ωB97M-V/SMD//B3LYP-D4 gives the first transition state in the aqueous cleavage of the Si-O bond of SiF3-OSi(NH2)3 (a cluster model of silicon oxynitride) by water (3 further explicit waters, in pure water, associative path; at this point: Si-O forms) a WBI of the Si–O bond to the leaving group of 0.81, a partial charge on the central Si from IAO population analysis of 2.11 e, a net atomic charge of the leaving O from IAO population analysis of -1.01 e and a Wiberg index for the partially formed Si-O bond of 0.08. ωB97M-V/SMD//B3LYP-D4 predicts that the second transition state in the aqueous cleavage of the Si-O bond of Si(OH)3-OSi(OH)3 (a cluster model of SiO2) by HO2⁻ (keeping its O-O bond) (3 further explicit waters, etchant at 1 mol/L, associative path; at this point: Si-O breaks) has a WBI of the Si–O bond to the leaving group of 0.22, a partial charge on the central Si from IAO population analysis of 1.88 e and a net atomic charge of the leaving O from IAO population analysis of -1.05 e. ωB97M-V/SMD//B3LYP-D4 gives the first TS on the Si–O cleavage pathway for attack of H3PO4 together with H3O⁺ on the SiO2 model cluster SiF3-OSi(OH)3 in water (3 further explicit waters, etchant at 1 mol/L, its parts already together, associative path; at this point: Si-O forms and H transfer) a WBI of the Si–O bond to the leaving group of 0.73, a partial charge on the central Si from IAO population analysis of 2.08 e, a net atomic charge of the leaving O from IAO population analysis of -1.02 e and a Wiberg index for the partially formed Si-O bond of 0.23. ωB97M-V/SMD//B3LYP-D4 predicts that the second intermediate in the aqueous cleavage of the Si-O bond of Si(OH)3-OGa(OH)2(H2O) (a cluster model of a silicate of Ga) by water (3 further explicit waters, in pure water, associative path; at this point: adduct) has a WBI of the Si–O bond to the leaving group of 0.41, a partial charge on the central Si from IAO population analysis of 1.88 e and a net atomic charge of the leaving O from IAO population analysis of -0.84 e.